[r2SCAN+rVV10 with HSE06 band edges] I-43m Li3NbO4(100) on I4/mcm Ba3TiS5(001): band offset VBM(film) − VBM(substrate) = -3.03 eV, band offset CBM(film) − CBM(substrate) = 0.248 eV